DFT results

Bi2GaHf6 (10-10) surface (#189), 13.1 Å film
functional: TASK
work function: 3.4 eV

ordered Sn0.125Ge0.875Se (#6), point defect Vac_Ge^× (site 1 of 7), 32-atom cell
functional: hybrid DFT (HSE06)
remark: doubtful: the cells may differ in a second way, such as a distortion that only some of them made, so their differences needn't come from the stated change
computed energy gap between occupied and unoccupied states: 0.000 eV

GaMg5Pt4 (#12)
functional: DFT (r2SCAN)
average nearest-neighbor distance around Mg (CN = 6): 2.763 angstrom
average nearest-neighbor distance around Ga (CN = 6): 2.613 angstrom

ordered GaP0.4Sb0.6 (#44)
functional: r2SCAN+D3(BJ)-ATM
remark: doubtful
CBM effective mass: 0.08 mₑ

Ba3CaLa2Nb2O12 (Pm)
functional: DFT (r2SCAN)
remark: doubtful
CBM effective mass: 1.09 mₑ

ordered NbW0.2Mo0.8 (101) surface (#123), 12.5 Å film
functional: hybrid DFT (HSE06)
work function: 3.6 eV

Al2Au5Mg (#65)
functional: optPBE-vdW
volume per atom: 17 Å3/atom

RuTa3 (#225), point defect Ta_Ru^×, 32-atom cell, Ru-rich
functional: TM
remark: doubtful: it includes the strain energy of another functional's geometry
E_f: 0.7 eV

Ag2CdGeSe3Te (#8)
functional: DFT-PBEsol
computed energy gap between occupied and unoccupied states: 0.000 eV

BaCa3Pd8 (P3m1), La substituting for Ca (next to 4 Ca and 12 Pd), 1 in 9
functional: DFT-PBEsol
mean density of states in a window of roughly ±0.4 eV centred on E_F: 0.414 states/eV per atom

Ga2Pt4Sr (#136)
functional: r2SCAN-L
mean density of states in a window of roughly ±0.4 eV centred on E_F: 0.378 states/eV per atom

Al2As2InSb (#6), point defect Sn_In (next to 3 As and 1 Sb), 1 in 4
functional: TPSS
remark: doubtful: it includes the strain energy of another functional's geometry
substitution energy E_sub: 0.8 eV

MnP-type PtGe (Pnma), (110) surface, 6.2 Å film
functional: WC
mean density of states in a window of roughly ±0.2 eV centred on E_F: 0.389 states/eV per atom

CdO, (101) film, about 10 Å thick
functional: hybrid DFT (HSE06)
ionization potential (IP): 6.6 eV

MgAl2O4 spinel (Fd-3m), Ti substituting for Al, 1 in 16
functional: DFT-PBEsol
computed widest band gap in the vicinity of the Fermi level: 4.345 eV
computed energy gap between occupied and unoccupied states: 0.000 eV

Co4MnNi4 (100) surface (#139), 14.8 Å film
functional: DFT-PBEsol
mean density of states in a window of roughly ±0.2 eV centred on E_F: 1.276 states/eV per atom
spin polarisation near the Fermi level: -50.37 %
maximum site-projected spin moment: 2.987 μ_B